CaGe2VO7 (C2) | r²SCAN+U | magnetisation: 0.087 T
LaB4 (P4/mbm) | r2SCAN | nearest neighbours (B–B): 1.73 Å | nearest neighbours (La–B): 2.81 Å